Calculated properties

When Hf<sub>0.5</sub>Zr<sub>0.5</sub>O<sub>2</sub>:Sr (Pca2₁, 3.12% cation-site substitution, 1.56% of O sites vacant for charge balance) ((111)-oriented film at -2% epitaxial strain, biaxial, one Zr<sub>16</sub>Hf<sub>15</sub>SrO<sub>63</sub> special quasirandom structure, uniform switching in which polar layers become spacers and vice versa) is calculated with r²SCAN+rVV10 (remark: this method missed its lab check; real films switch at far lower fields), the ideal coercive field from the steepest point of the switching energy profile, forward is 9.3 MV/cm and the homogeneous-switching coercive field from the path's steepest slope, backward is 5.4 MV/cm. We ran HSE on a Zn interstitial in ordered AlSb<sub>0.125</sub>As<sub>0.875</sub> (F-43m, no. 216) (alloy with an ordered atomic arrangement) (remark: a lower state may be missing; a charge may not be stable; this method missed its lab check on levels) and found that its ZPL for capture of a valence-band hole (initial charge state +1) is 0.95 eV and its relaxation energy for hole capture in charge state +1 is 0.55 eV. When a C atom (bonded to H, O and 2 C) of gaseous isopropanol (iPrOH) (free molecule) is calculated with all-electron r²SCAN ΔSCF on r²SCAN+rVV10 geometries, the XPS chemical shift of C 1s vs. C bonded to 4 H in CH<sub>4</sub>(g) is 1.38 eV. We ran r²SCAN on HSE06 geometries on a Fe-for-B substitution in zinc-blende BN (charge 0, spin 5/2, about Td symmetry, nucleus: N with 3 B at 1.53 Å and 1 Fe at 1.81 Å, 1.81 Å from the atom with the most spin, mean of 4 alike) and found that its ¹⁴N quadrupole coupling constant e²qQ/h is -1.63 MHz and its spin density integrated over the atom's Voronoi cell is 0.196 electrons. We ran r²SCAN on r²SCAN+rVV10 geometries on an O atom (in CO; bonded to C) of the adsorbed product of the step CoCp(CO)2 → Co(C5H5)(CO)* + CO* on pristine TiN(100) (coverage = 0.86/nm2) (remark: the product may have lower forms) and found that its Bader atomic charge q(O) in the electronic ground state is -1.15 e, its QTAIM charge of O in the presence of the core hole, including the hole's charge is -0.75 e and its adsorbate Bader electron gain in the core-hole state (overstates charge transfer) is 1.03. When the elementary step *SiHCl<sub>3</sub> → *SiCl<sub>3</sub> + *H on Si-terminated C54-TiSi<sub>2</sub>(111) in the presence of 3.7 preadsorbed N(CH<sub>3</sub>)<sub>2</sub> per nm² (simulation cell of 1.36 nm² in the surface plane) is calculated with harmonic transition-state theory on RPBE//rev-vdW-DF2 (remark: the barrier may be too high, as the path starts above the reactants' lowest state; the layer rearranges into a higher form than its reference, and a lower one may exist; DFT didn't follow the whole path; may be too fast, as any rise to the separated fragments isn't counted), the log10 of the unblocked reaction probability per gas-surface encounter at 300 °C (no blocking by the layer) is -23.3. We ran RPBE on rescaled rev-vdW-DF2 geometries on the Ir_Ta defect 4.0 Å beneath the Al-terminated (110) surface of Al<sub>3</sub>Ta (remark: the same calculation in rev-vdW-DF2 missed its lab check on pure metals) and found that its substitutional formation energy E<sub>form</sub> (Ir supplied by solid iridium, Ta removed to solid tantalum) is -0.18 eV. We ran ωB97X-D3(BJ) on the pre-reaction complex of the gas-phase ligand exchange TaH<sub>2</sub>I<sub>3</sub> + BH<sub>3</sub> → TaH<sub>3</sub>I<sub>2</sub> + BH<sub>2</sub>I (calculated as a singlet) and found that its MBO(H–B) for the additional bond between reactants 1 and 2 is 0.66 and its Hirshfeld group charge Q of the atoms originating from the first reactant is 0.06 e. We ran r²SCAN+rVV10 on rescaled r²SCAN geometries on a Br interstitial in Ni<sub>2</sub>Al<sub>3</sub> (P-3m1, no. 164) (Br on the Ni site with the host atom pushed off it, p(HBr) = p(H<sub>2</sub>) = 1 bar, assuming no compound formation) (remark: not checked against measurements; the lowest interstitial has a host atom off its site, which may take a high barrier to reach) and found that its log₁₀ solubility of Br (Br/host atomic ratio) at 100 °C is -55.1, its log₁₀ solubility of Br (Br/host atomic ratio) at 400 °C is -32.6 and its log₁₀ solubility of Br (Br/host atomic ratio) at 800 °C is -22.1. When one impact of a neutral 50 eV Ar atom on chlorinated monoclinic HfO<sub>2</sub>(-111) (2.3 terminal Cl nm⁻², 6.9 bridging Cl nm⁻²) (incident along the normal, aimed at a point 0.1 Å from the highest Hf atom, on a line that passes 0.10 Å from Hf at the top and 1.27 Å from O 1.5 Å below the top, slab at 0 K, at the moment of the greatest force on the projectile) is calculated with r²SCAN (remark: not checked against measurements; one trajectory, not a mean), the P.E. w.r.t. the resting slab and a non-interacting projectile is 39.32 eV. We ran DD-r²SCAN + one-dimensional multiphonon theory with HSE06 coupling on an Os-for-Cd substitution in zinc-blende CdTe (total magnetic moment 1 μB for q = +1 and 2 μB for q = 0) (remark: the spin is unsure; from an extrapolated curve; other routes probably dominate; such values missed their lab check badly, and real capture can be far faster) and found that its electron capture cross-section σ<sub>n</sub> at 300 K via direct multiphonon emission, defect charge q = +1 before capture is 5.1e-22 cm². When a Zn interstitial in zircon-type ZrSiO<sub>4</sub> is calculated with r²SCAN, the d<sub>NN</sub>(Zn–O) at q = +2 is 1.91 Å, the d<sub>NN</sub>(Zn–O) at q = +1 is 1.99 Å and the d<sub>NN</sub>(Zn–O) at q = 0 is 2.02 Å. We ran DD-PBE0 on HSE06 geometries on a Tc-for-Ti substitution in tetragonal SrTiO<sub>3</sub> (I4/mcm, no. 140) (charge -1, spin 1, about C2h symmetry, nucleus: Ti with 6 O at 1.87 to 2.00 Å, 3.88 Å from the atom with the most spin, mean of 2 alike) (remark: hardly checked against measurements for such a metal; some of the distortion may be the host's own) and found that its ⁴⁷Ti isotropic hyperfine coupling constant is -0.32 MHz and its ⁴⁷Ti anisotropic hyperfine coupling b (A∥ = a + 2b) is -0.54 MHz. When Ta on Al's site in wurtzite AlN (P63mc) (charge 0, spin 1, about C3v symmetry, nucleus: Ta with 5 N at 2.04 to 2.65 Å, part of the defect and with the most spin) is calculated with DD-PBE0 on HSE06 geometries (remark: transition-metal guests' couplings missed their lab check; the orbital term is left out, and may be large; the isotropic part lacks core polarization), the axial component b of the ¹⁸¹Ta hyperfine tensor (A∥ = A<sub>iso</sub> + 2b) is 25.1 MHz. We ran optB88-vdW on rev-vdW-DF2 geometries on an ordered monolayer of the thiol C7H8S (R-SH → RS* + ½ H2, R = benzyl) on bare Ir(111) (4.49 molecules per nm², 2 per cell) (remark: not checked against measurements; noisy by about 0.05 eV) and found that its bare-substrate work function is 5.77 eV. When a Br-for-O substitution in rhombohedral YOF is calculated with r²SCAN (remark: this charge state isn't settled), the d<sub>NN</sub>(Br–Y) at q = 0 is 2.62 Å, the off-center distance of the Br dopant, charge state 0 is 0.43 Å, the d<sub>NN</sub>(Br–Y) at q = -1 is 2.62 Å, the off-center distance of the Br dopant, charge state -1 is 0.44 Å, the d<sub>NN</sub>(Br–Y) at q = -2 is 2.64 Å and the off-center distance of the Br dopant, charge state -2 is 0.46 Å. When the surface reaction CH<sub>3</sub>CH<sub>2</sub>OH_ads → CH<sub>3</sub>CH<sub>2</sub>O_ads + H_ads on Mo(110) with 1.7 × 10¹⁴ cm⁻² of preadsorbed C<sub>6</sub>H<sub>6</sub> (simulation cell of 1.75 nm² in the surface plane) is calculated with optB88-vdW//rev-vdW-DF2 (remark: the same calculation in rev-vdW-DF2 missed its lab check on clean surfaces' barriers; the clean surface's cell may differ in width), the transition-state destabilization relative to the clean surface, both energies referenced to the gas (positive = less stable) is 0.03 eV. We ran r²SCAN on a Ga monovacancy paired with a Mg-for-Ga substitution in wurtzite GaN (total magnetic moment 2 μB for q = -2 and 1 μB for q = -3) (remark: the pair isn't bound at some charges; such barriers missed their lab check, and real ones can be far lower) and found that its ΔE<sub>b</sub> for e⁻ capture (Marcus), initial charge state -2 is 0.03 eV and its hole capture barrier from Marcus theory (initial charge state -3) is 0.94 eV. We ran optB88-vdW//rev-vdW-DF2 on the reaction Ni(EtCp)2* + H* → Ni(EtCp)* + EtCpH* on Ni(111) (EtCpH: 1-ethylcyclopentadiene) (remark: this method puts whole depositions too far uphill) and found that its reaction energy with each species adsorbed separately is -1.18 eV. We ran r²SCAN-D4//ωB97X-D3(BJ) on the gas-phase dissociative electron attachment e⁻ + Hf(NHMe)(NMe2)3 → Hf(NMe2)3 + NHMe⁻ (remark: not checked against measurements) and found that its 0 K thermochemical threshold energy is 3.80 eV. We ran LAK on r²SCAN geometries on a Ga atom (bonded to 4 O; 2.80 Å from the defect) at an O vacancy (charge +2; the missing O was bonded to 1 In and 2 Ga; nearest metals In at 2.2 Å, Ga at 2.4 Å, Ga at 2.8 Å, In at 2.9 Å and In at 3.4 Å) in a-InGaO (In:Ga = 1:1) (remark: such values missed their lab check; a learned potential made the glass; includes a lasting rearrangement of the glass) and found that its ⁷¹Ga quadrupolar coupling constant C_Q is 19.7 MHz. We ran ωB97M-V/C-PCM//B3LYP-D4 on the aqueous cleavage of the Al-P bond of Al(OH)2(H2O)-PH2 (a cluster model of AlP) by water (3 further explicit waters, in pure water, hydrolysis) (remark: this method missed its lab check; the change with temperature is unreliable; the metal has fewer neighbors than in many solids, so may react far more easily than its film; the metal may hold too few waters; ωB97M-V's barriers on metals are below measured ones) and found that its log₁₀(k<sub>TST</sub>/s⁻¹) per bond (pure H₂O, 80 °C) is 4.5 and its log₁₀(k<sub>TST</sub>/s⁻¹) per bond (pure H₂O, 160 °C) is 6.0. When the hydroxylated (111) face of MgO with bromine in place of 3.3 of the original 13.1 bridge-bonded OH groups per square nanometer (lateral cell area of 0.92 nm²) is calculated with r²SCAN+rVV10, the number of broken back bonds per cell is 0. When gaseous Ru(SiH2Cl)(cod)Cl(CO)2 (cod: 1,5-cyclooctadiene) is calculated with ωB97X-D3(BJ), the total dipole moment is 7.53 D. We ran B2GP-PLYP-D3(BJ)//ωB97X-D3(BJ) on the gas-phase dissociation Ni(OH)(iPr-amd) → Ni(OH) + iPr-amd (iPr-amd: N,N'-diisopropylacetamidinato) (remark: not checked against measurements; spin-contaminated; an electronic state is unsure) and found that its dissociation energy at 0 K is 4.31 eV. We ran DD-r²SCAN on O on As's site next to a vacancy of Al in zinc-blende AlAs (F-43m) (in its lowest form at each charge) (remark: the spin is unsure; not checked against measurements) and found that its lowest eigenvalue of the elastic dipole tensor in charge state 0 (positive for lattice expansion) is -20.8 eV, its intermediate eigenvalue of the elastic dipole tensor in charge state 0 (positive for lattice expansion) is -19.9 eV and its largest principal value of the elastic dipole tensor in charge state 0 (positive for lattice expansion) is -3.0 eV. When O-vacancy defect near the interface of an amorphous ZrO<sub>2</sub> film on amorphous Al<sub>2</sub>O<sub>3</sub> (5.4 Å from interface 1 on the amorphous ZrO<sub>2</sub> side) is calculated with r²SCAN (remark: one site in one model; a metastable level in HSE06; the glass itself may hold the carrier; a lower structure may be missing; the same calculation in HSE06 missed its lab check), the (+2/+1) charge transition level above the a-ZrO<sub>2</sub> VBM is 3.33 eV. We ran r²SCAN on a Si dangling bond (three O back bonds) near the SiO<sub>2</sub>/Si(001) interface (model 2) (2.6 Å into the amorphous SiO2 from interface 1, total charge 0, reaction: Si• + HCl → Si-Cl + H) (remark: one path at one site in one model; not checked against measurements) and found that its reaction energy ΔE<sub>r</sub> with non-interacting reactants and non-interacting products is -0.02 eV. We ran r²SCAN+rVV10 on rev-vdW-DF2 geometries on an ordered monolayer of the phosphonic acid C6H7O3P (R-PO(OH)2 → RPO3H* + H*, R = phenyl, H* on a surface anion) on bare RuO2(110) (3.4 molecules per nm², 2 per cell) (remark: not checked against measurements; r2SCAN+rVV10's magnetism here may be an artefact; without spin, though the layer may be magnetic) and found that its reaction energy per molecule relative to the uncoated surface and gas-phase molecules (negative = favorable) is -3.59 eV. We ran HISS on an O vacancy near the interfaces of ZrO<sub>2</sub> over SiO<sub>2</sub> on Si(001) (4.7 Å into the amorphous ZrO2 from interface 3, the second interface of SiO2 with ZrO2, at a site bonded to 3 Zr, Fermi level at the VBM of Si, against O2 molecules) (remark: one site in one model; not checked against measurements) and found that its E<sub>form</sub>(q = +1) is 6.05 eV and its E<sub>form</sub>(q = 0) is 6.72 eV. When the etch step *GeBr + HBr(g) → *GeBr-Br + H (on 1 O) (HBr splitting its H-Br bond; once the site has reacted with 1 HBr) on bare rutile GeO2(110) (1.07 nm² cell) is calculated with r²SCAN+rVV10 (remark: other bonds change too; sensitive to the slab's thickness), the zero-point energy difference, product minus isolated reactants is 0.17 eV. We ran optB88-vdW//rev-vdW-DF2 on SiH<sub>3</sub>N(CH<sub>3</sub>)<sub>2</sub>* → N(CH<sub>3</sub>)<sub>2</sub>* + SiH<sub>3</sub>* on Si/Ti-terminated Ti<sub>5</sub>Si<sub>3</sub>(0001) (remark: the same calculation in rev-vdW-DF2 missed its lab check; the program warned about an electronic state; it probably has a faster way to split) and found that its activation energy from the adsorbed reactant is 0.60 eV and its transition-state level on the energy profile, with the gas-phase reactant as zero is -2.37 eV.